{"formula": "heteroepitaxial Si₀.₅Ge₀.₅ on Si(001) constrained to the substrate's in-plane lattice constant", "case": "Ge atom (bonded to 2 Si at 2.38 to 2.40 Å and 2 Ge at 2.42 to 2.45 Å; 3.8 Å from the defect's centre; 2.1 Å into the Si0.5Ge0.5 from the interface) at a Ge vacancy (charge -1; spin moment 1 μB; 4.9 Å into the Si0.5Ge0.5 from the interface) in a stack", "xc": "PBEsol ΔSCF on HSE06 geometries", "remark": "atoms' shifts narrowly missed their lab check; one small model of the interface", "initial-state part of the Ge 2p shift (relative to the mean line inside the Si0.5Ge0.5 without the defect) [eV]": -0.21, "final-state (screening) part of the Ge 2p shift (relative to the mean line inside the Si0.5Ge0.5 without the defect) [eV]": -0.05}